Calculated properties

According to hybrid DFT (HSE06), Y2Au2Zn2Hg (C2/m) has a formation energy of -0.63 eV/atom.
According to PET-OMat-S+D3(BJ) (machine-learned potential), orthorhombic CsNaPtAs2 (Cmcm, #63) (remark: doubtful: it relaxed to a cell whose proportions differ from the given one's by over 8%) has a formation energy of -0.42 eV/atom.
At the DFT (r2SCAN) level, rhombohedral Ta5Ga2C3 (R-3m, #166) shows a formation energy of -0.65 eV/atom.
At the PET-OMAD-S (machine-learned potential) level, hexagonal YCu3Ga2 (P6_3/mmc, #194) shows a formation energy of -0.37 eV/atom.
According to PET-OMat-S (machine-learned potential), monoclinic Ti2Te3 (C2/m, #12) has a formation energy of -0.72 eV/atom.
At the r2SCAN+SOC level, hexagonal V4N2PAs (P-6m2, #187) (remark: doubtful: it includes the strain energy of another functional's geometry) shows a formation energy of -0.92 eV/atom.
At the r2SCAN+D3(BJ) level, CsK2AsO4 (I-42m) shows a formation energy of -1.90 eV/atom.
At the PET-OMat-S (machine-learned potential) level, tetragonal Y4RuPt3 (P4/mmm, #123) shows a formation energy of -0.99 eV/atom.